Simulation summary

compound	system	method	remark	I_IR per cell (E ⊥ surface) [km/mol]
a-SiO2 terminated by OH at an areal density of 4.1 nm⁻²	band of the bend of OH bonded to Si (mixed with the Si-O stretch of OH bonded to Si; motion of the slab's own bonds; the lower in wavenumber of 2 such; one mode per cell) at the reacting site before the step O-H* + SiCl4 → O-SiCl3* + HCl, 1.5 nm² cell	DFT-PBEsol	not checked against measurements; one small patch, and a learned potential made the glass; less sure, as it couples to atoms that were held	21
otherwise hydrogen-terminated Si(110) surface	band of the umbrella of CH3 bonded to Si (one mode per cell) at the reacting site before the step SiH2CH3* → SiH* + CH4(g) (at two bonded surface atoms (Si-SiH2CH3 and Si-H)), 1.3 nm² cell	r²SCAN+rVV10	not checked against measurements; this method's intensities are noisy on Si and Ge, and weak ones by twofold or more	2.1